DFT results

Q: What does r²SCAN+rVV10 give for a surface O atom (bonded to Si, and to Ru of the adsorbate; 0.3 Å below the adsorbate-free surface's top heavy atom) beside the adsorbed product of the step O-H* + Ru(EtCp)(dmpd) → O-Ru(dmpd)* + EtCpH (dmpd = 2,4-dimethylpentadienyl) on (101) face of alpha-cristobalite SiO<sub>2</sub> carrying 4.9 hydroxyls per square nanometre as single silanols (adsorbed at a surface density of 0.61 × 10¹⁴ per cm²) (remark: the product may have lower forms)?
A: The r(O-Si) is 1.58 Å and the bond length between surface O and adsorbate Ru is 2.00 Å.